| Crystal | System | Method | Remark | Equilibrium charge state over the entire bandgap of amorphous In2O3 [e] |
|---|---|---|---|---|
| complex of one oxygen vacancy and 2 fluorine atoms near the a-HfO2/a-In2O3 interface | 2.4 Å into the amorphous In2O3 from interface 1 | HSE | one site in one model; shallow levels aren't counted | 0.00 |